Simulation summary

Crystal & Space group & Case & Theory & Remark & Energy of substitution [eV] \\
\hline
In$_{4}$Ga$_{4}$SeTe$_{7}$ & Pm, monoclinic & Si$_{\mathrm{Ga}}$ (site 2 of 4), 1 out of 8 & LDA & doubtful: it includes the strain energy of another functional's geometry & 1.5 \\
intermetallic Ti$_{5}$Pt$_{3}$ & P-4m2, tetragonal & Au$_{\mathrm{Pt}}$ (12-fold site), 1 out of 12 & r²SCAN & - & 1.3 \\
intermetallic Mg$_{4}$YCu & Cmmm, orthorhombic & Ca$_{\mathrm{Mg}}$ (site 6 of 6), 1 out of 32 & PET-OMat-S (machine-learned potential) & - & 0.3 \\
germanium(IV) selenide (GeSe$_{2}$) & I-42d, tetragonal & Pd$_{\mathrm{Ge}}$, 1 out of 16 & PET-OMat-S (machine-learned potential) & - & 1.7 \\
Hg$_{2}$Zn$_{4}$STe$_{5}$ & P1, triclinic & Al$_{\mathrm{Zn}}$ (site 4 of 4), 1 out of 12 & r²SCAN & - & 0.5 \\
barium gold zinc phosphide Ba$_{3}$Au$_{2}$Zn$_{2}$P$_{4}$ & P-3m1, trigonal & Ag$_{\mathrm{Zn}}$, 1 out of 8 & r²SCAN & - & 0.4 \\
intermetallic Sr$_{2}$AgGa$_{3}$Al$_{4}$ & P-4m2, tetragonal & Li$_{\mathrm{Ag}}$, 1 out of 4 & PBEsol & - & 0.3 \\
indium gallium aluminum arsenide InGa$_{2}$AlAs$_{4}$ & Amm2, orthorhombic & Be$_{\mathrm{Al}}$, 1 out of 4 & r²SCAN+D3(BJ) & - & 1.3 \\